NaCdVO4 [Cmcm] by r2SCAN → mean Bader charge (Na) 0.89 e, mean Bader charge (Cd) 1.33 e, mean Bader charge (V) 2.24 e, mean Bader charge (O) -1.11 e
Ba8Sb5I [I-4] by r2SCAN+rVV10 shifted to the HSE06 gap → calculated onset above band gap 0.04 eV, onset of direct absorption at 10 per μm 1.96 eV, direct absorption at 589 nm 26 per μm, efficiency of an ideal solar cell 0.5 μm thick by direct absorption 30.4 %
BaCaRu2Ge2 [P4mm] by r2SCAN → absorption of a small sphere in water (400 to 700 nm) 17 μm²/μm³, absorption of a small sphere in water (700 to 1350 nm) 6.6 μm²/μm³
Sr2CaReO6 [P2_1/c] by r2SCAN → energy of formation -2.8 eV per atom
Rb3K4LiCl8 [C2/m] by r2SCAN+rVV10 → mean Bader basin volume (Rb) 27.4 Å³, mean Bader basin volume (K) 21.7 Å³, mean Bader basin volume (Li) 5.0 Å³, mean Bader basin volume (Cl) 39.4 Å³
Ca9In4 [I4/m] by r2SCAN → mean Bader basin volume (Ca) 18.7 Å³, mean Bader basin volume (In) 64.0 Å³
Zn2InGa4 [Immm] by r2SCAN → resistivity times mean free path along worst axis 8.72 ×10⁻¹⁶ Ω m²
NaAlMo2O8 [C2/c] by r2SCAN → quadrupole coupling size (Al) 2.35 MHz, highest NQR line (Al) 0.694 MHz, field gradient Vzz (Mo) 4.99 ×10²¹ V/m², field gradient's asymmetry (Mo) 0.35, quadrupole coupling size (Mo) 2.65 MHz, highest NQR line (Mo) 0.778 MHz
YIrB4 [Pbam] by r2SCAN → states at Fermi level with spin-orbit coupling 0.18 per eV per atom, cohesive energy with spin-orbit coupling 6.52 eV/atom
TeSe2 [C2] by r2SCAN+rVV10 → nearest neighbours (Se–Se) 2.43 Å, nearest neighbours (Te–Se) 2.61 Å
KGeVTe3 [P21/m] by r2SCAN+rVV10 → energy of formation -0.6 eV per atom
Pb2MnO2Cl2 [C2/m] by r2SCAN+U+rVV10 → energy above hull 0.0 meV/atom, density 6.64 g/cm³, formation energy with spin-orbit coupling -1.505 eV/atom
La2CoGeO6 [P2_1/c] by r2SCAN+U → energy above hull 0.0 meV/atom, density 7.00 g/cm³
SrMnZr2N4 [Cmcm] by r2SCAN → mean Bader basin volume (Sr) 16.3 Å³, mean Bader basin volume (Mn) 9.6 Å³, mean Bader basin volume (Zr) 11.3 Å³, mean Bader basin volume (N) 14.5 Å³
CaSn2GeTe4 [P2/m] by r2SCAN+rVV10 → electrons per atom (filled shells, Te 5s) 1.8, band centre from the valence band top (filled shells, Te 5s) -11.49 eV, electrons per atom (filled shells, Te 5p) 4.6, band centre from the valence band top (filled shells, Te 5p) -2.85 eV
Tl2CeCu2Se4 [C2/m] by r2SCAN+rVV10 → energy above hull 0.0 meV/atom, cohesive energy 4.01 eV/atom, density 7.41 g/cm³, formation energy with spin-orbit coupling -0.856 eV/atom